According to r2SCAN+rVV10, a shorted ferroelectric capacitor with P4mm KNbO3(001) meeting the terminal Rh plane of RhAl(001) at both interfaces (16 cation planes thick, ending in NbO2 below and KO above, CsCl-type RhAl strained to fit the film, abrupt single-domain model, polarized toward the top interface, reached by spontaneous reversal from the opposite polarity, at the interface that the polarization points toward) (remark: not checked against measurements; the electrode is strained by up to 5.6%) has an O(film)–Rh(electrode) contacts per unit interface area of 6.3 per nm², a d_min(O_film–Rh_electrode) of 2.21 Å, an average length of interfacial contacts between O atoms of the film and Rh atoms of the electrode of 2.21 Å, a K(film)–Rh(electrode) contacts per unit interface area of 31.7 per nm², a d_min(K_film–Rh_electrode) of 2.61 Å and an average length of interfacial contacts between K atoms of the film and Rh atoms of the electrode of 3.48 Å.